Formula  Case  Theory  Remark  Cu Bader charge (ground state) [e]  Bader charge on Cu in the core-hole state, including the charge of the hole [e]
pristine copper (111) substrate  surface Cu atom (bonded to 9 Cu, and to F of the adsorbate; level with the adsorbate-free surface's top heavy atom; one of 6 alike) beside reacted XeF2 (split into Xe (with no bond to the surface) and 2 × F (on Cu)), at a coverage of 1.14/nm²  r2SCAN on r2SCAN+rVV10 geometries  other products may be lower  0.19  0.68